Calculated properties

compound  space group  case  method  calculated E_g^dir [eV]
Cd2SnSiP4  I-4  (100) face, 14.4 Å thick  PBEsol  0.930
CsRbSb2S4  C2  (100) face, 11.8 Å thick  HSE06  2.567